Formula	Space group	System	Method	Enthalpy of solution of Os [eV]	Solution energy of Os referenced to its chemical potential at saturation [eV]	Os solute misfit volume ΔV [Å3]
V6Fe7	#166	osmium dissolved at low concentration	r²SCAN	-0.50	1.07	2.0